Calculated properties

CdMgNSc in No. 10, superlattice period 3 + 3 by r2SCAN meta-GGA -> average distance from Mg to its 3 nearest neighbors 2.115 Å, average distance from Cd to its 3 nearest neighbors 2.361 Å